When SSeW in #156 (P3m1 order with 33% unlike pairs) is calculated with rev-vdW-DF2, the configurational energy relative to the ordered P3m1 structure containing 13% unlike pairs is -0.128 meV per atom.